Simulation summary

InAl7N8 in Cm, Li on In's site, an ordered alloy; DD-RSH-CAM; nearest-neighbour Li–N distance, charge state -1 1.93 Å; magnitude of the Li displacement from its lattice site for defect charge -1 0.21 Å; nearest-neighbour Li–N distance, charge state -2 1.99 Å; magnitude of the Li displacement from its lattice site for defect charge -2 0.02 Å